Simulation summary

SnAgLa3S7 (space group #173), electrons by HSE06 + SOC → largest ratio of power factor to scattering time at 300 K with a thermopower of at least 100 μV/K in magnitude 13 ×10¹⁰ W/(m K² s)
Sr3RhTi2O9 (space group P-3m1) by r2SCAN → magnon stiffness constant D 620 meV Å², micromagnetic exchange stiffness 1.4 pJ/m
PbOs2Ce6 (space group #12), 189Os Mössbauer spectrum by r2SCAN → Mössbauer quadrupole coupling of osmium 31.03 mm/s, Os-site Vzz 43.6 ×10²¹ V/m², EFG asymmetry (Os) 0.08
Au2Pt3Ba8 (space group #12) by r2SCAN → Au-site Vzz 1.57 ×10²¹ V/m², EFG asymmetry (Au) 0.76, magnitude of e²qQ/h at the Au site 20.7 MHz, highest-frequency Au NQR line 11.3 MHz
barite (barium sulfate), T = 300 K by r2SCAN → median MFP of heat-carrying phonons 6.0 nm, median τph (heat carriers) 2.8 ps
Mg4P6N12Se (space group #217), T = 300 K by r2SCAN → lattice thermal conductivity κL 31 W/mK, lattice thermal conductivity at a grain size of 100 nm 9.8 W/mK, thermal diffusivity due to phonons 16 mm²/s
Ag3Ge5P6 (space group #217), T = 300 K by r2SCAN → 50% quantile of the κL-weighted phonon frequency distribution 43 1/cm, 90% quantile of the κL-weighted phonon frequency distribution 343 1/cm
GaIrTi2 (space group #65) by r2SCAN → Ir-site Vzz 8.59 ×10²¹ V/m², EFG asymmetry (Ir) 0.93